PBE+U gives Co2Cr3O14Sr5 (space group P1, no. 1) a lattice constant a of 5.649 Å, a lattice constant b of 5.652 Å and a lattice constant c of 11.61 Å.